Computed values

## Al2PSb (P3m1), -0.5% uniaxial strain along [11-20]
MS2 results
electron effective mass: 0.19 m_e

## Ta3NbO10 (Pm), at 5 GPa
DFT (PBE) results
theoretical band gap: 2.0 eV

## WSn3STe7 (Pm), at the lattice parameters of WMo3STe7
rev-vdW-DF2 results
density of states within about 0.4 eV of the Fermi level: 0.496 states/eV per atom

## LaAu2 (Imma)
DFT (PBEsol) results
density of states within about 0.2 eV of the Fermi level: 0.777 states/eV per atom

## beta-HGaO2 (Pmn2_1), (001)-plane biaxial strain: +2%
DFT (PBEsol) results
energy relative to the unstrained cell: 6.339 meV/atom
mean in-plane stress, positive in tension: 6.177 GPa

## Li2MnTa3O8 (R3m), +3% [0001] uniaxial strain
rSCAN results
density of states within about 0.4 eV of the Fermi level: 0.269 states/eV per atom
spin polarisation near the Fermi level: 8.36 %
largest spin moment on one atom: 4.340 μB

## GaVO4 (Cmmm)
PET-OMat-S (machine-learned potential) results
volume: 10 Å³/atom

## GaAsP2Se6 (P2_1), (100)-plane biaxial strain: +2%
DFT (PBEsol) results
theoretical band gap: 0.5 eV